formula	symmetry	theory	result
Sr3Pd2Al4	C2/m	DFT (r2SCAN)	real permittivity ε′ at 633 nm -8.7; ε_2 at 633 nm 13
BaAg2Al2	P4/nmm	DFT (r2SCAN)	Drude plasma frequency 4.31 eV; Fermi velocity v_F (rms) 5.34 ×10⁵ m/s; product of resistivity and mean free path 15.5 ×10⁻¹⁶ Ω m²; min. plasma freq. 3.62 eV; highest plasma frequency ω_p in any direction 4.62 eV; ρ_0λ along the best axis 12.5 ×10⁻¹⁶ Ω m²
Na2LuMoO4(PO4)	Ibca	DFT (r2SCAN)	NN P–O separation 1.53 Å; NN Mo–O separation 1.75 Å; NN Lu–O separation 2.22 Å; NN Na–O separation 2.28 Å
PtSn4-type IrSn4	-	DFT (r2SCAN)	average Bader volume per Ir atom 23.2 Å3; average Bader volume per Sn atom 23.2 Å3
CaFeZrNbO7	Cc	r2SCAN+U	m_e* along b 45 m_e
Cu2In2SeS3	C2	DFT (r2SCAN)	single-crystal elastic constant C44 36.9 GPa; single-crystal elastic constant C55 23.9 GPa; single-crystal elastic constant C66 36.9 GPa; single-crystal elastic constant C15 -11.3 GPa; single-crystal elastic constant C25 0.4 GPa; single-crystal elastic constant C35 10.9 GPa
Pd14CuSn	Amm2	DFT (r2SCAN)	net magnetic moment μ 0.18 Bohr magnetons per atom
CH3CoNa3O7P2	P21/m	r2SCAN+rVV10	electric field gradient V_zz at Co 11.3 ×10²¹ V/m²; cobalt electric field gradient (EFG) asymmetry parameter 0.94; Co quadrupolar coupling magnitude 115 MHz; position of the highest-frequency peak in the cobalt NQR spectrum 22.3 MHz; electric field gradient V_zz at C -0.39 ×10²¹ V/m²; carbon electric field gradient (EFG) asymmetry parameter 0.56